r2SCAN meta-GGA gives LuHf<sub>2</sub>IrGeAs [Pmmn, orthorhombic] a shear modulus G of 66 GPa and an elastic modulus of 169 GPa.
BEEF-vdW gives C at an interstitial site (C<sub>i</sub>) in ZrNi<sub>4</sub>Cd [F-43m, cubic] (remark: in a cell of 24 atoms) a binding energy of a single interstitial C atom of -2.19 eV and a partial atomic volume of a single added C atom of 11.6 Å³.
HSE06 hybrid DFT predicts that RbCdBr<sub>3</sub> [Pnma, orthorhombic] has a calculated band gap of 2.62 eV.
r2SCAN meta-GGA gives Mo4AuN2 [P63/mmc] a heat of formation of -0.22 eV/atom.
r2SCAN meta-GGA gives ScPt4Zn3 [P4/mmm] a calculated band gap of 0.00 eV.
r2SCAN meta-GGA gives SrOsSi2 [Cmcm] an atomic volume of 20.4 Å³/atom.
r2SCAN meta-GGA predicts that CuFeS<sub>2</sub> [Pmc2<sub>1</sub>, orthorhombic] has a D<sub>calc</sub> of 4.22 g/cc, a ΔE vs. competing phases of 6 meV atom⁻¹ and an E<sub>coh</sub> of 4.15 eV/atom. Experiment gives CuFeS2 (chalcopyrite, I-42d) a density of 4.088 g/cm³ (at STP).
r2SCAN+rVV10 predicts that a W<sub>3</sub>Ga<sub>2</sub>Si<sub>4</sub>(001) slab [I4/mmm, tetragonal] has a work function Φ of 3.73 eV.
r2SCAN meta-GGA predicts that LuPt2In [P63/mmc] has a B<sub>0</sub> of 143 GPa.
r2SCAN meta-GGA predicts that Pr2CuGe6 [C2/m] has an atomic volume of 20.7 Å³/atom.
r2SCAN meta-GGA gives Zr3Ni6Si2 [Im-3m] (remark: the magnetic order is undecided) a magnetization M of 0.08 μ_B/atom.
r2SCAN meta-GGA predicts that orthorhombic YF<sub>3</sub> has a magnetization M of 0.00 μ_B/atom.